Within DFT-PBE, Nb3Zr2N5 [R-3m, no. 166] is found to have a heat of formation of -1.31 eV/atom.
Ga2AlB3N6 [P3m1, no. 156] was studied in PET-OMat-S (machine-learned potential), where its heat of formation equals -0.64 eV/atom.
Within DFT (LDA), BaLi9Co2 [P6/mmm] (remark: doubtful: it includes the strain energy of another functional's geometry) is found to have a heat of formation of 0.29 eV/atom.
LiInO2 [P4/nmm] was studied in PBE+D3(BJ), where its heat of formation equals -1.72 eV/atom.
Within DFT (LDA), CoAgSnSb [Pmn2_1, no. 31] (remark: doubtful: it includes the strain energy of another functional's geometry) is found to have a heat of formation of 0.18 eV/atom.
PbTiN2 [P4/nmm, no. 129] was studied in PET-OMAD-S (machine-learned potential), where its heat of formation equals -0.74 eV/atom.
Within DFT-PBE, Co3NiCu3In [P-6m2, no. 187] (remark: doubtful: it includes the strain energy of another functional's geometry) is found to have a heat of formation of 0.18 eV/atom.
ZrSiCSn [P3m1] was studied in optB86b-vdW (remark: doubtful: it includes the strain energy of another functional's geometry), where its heat of formation equals 0.24 eV/atom.
Pb2TiZrO6 [P4/mmm, no. 123] was studied in DFT-PBE, where its heat of formation equals -2.34 eV/atom.
Within DFT-PBE, PtPd2IrSi4 [Pm, no. 6] is found to have a heat of formation of -0.63 eV/atom.
ScPbSbBr2 [P-6m2] was studied in rVV10, where its heat of formation equals -0.51 eV/atom.
HfSnO4 [Pmn2_1, no. 31] was studied in DFT-PBE, where its heat of formation equals -2.59 eV/atom.